HSE predicts that Na substituting for Ga in ZB GaAs (charge -1, spin 1/2, about C3v symmetry, nucleus: As with 4 Ga at 2.45 to 2.46 Å, 3.59 Å from the atom with the most spin, mean of 3 alike) (remark: the isotropic part lacks core polarization; in a test radical the isotropic part was over 25% off the all-electron value) has a Fermi contact hyperfine constant of ⁷⁵As of 32.5 MHz and a ⁷⁵As anisotropic hyperfine constant b (A∥ = a + 2b) of 18.9 MHz.